Crystal, Symmetry, Theory, Remark, ΔE_mix vs. Cm Cd3HgZn2Te6 and Cm Cd3HgZn2Se6 [meV/atom]
Cd3HgZn2TeSe5, "Cm, No. 8", DFT (LDA), -, 8.036
Cd3HgZn2Te5Se, Cm, PBEsol+D3(BJ), doubtful: it includes the strain energy of another functional's geometry, 6.988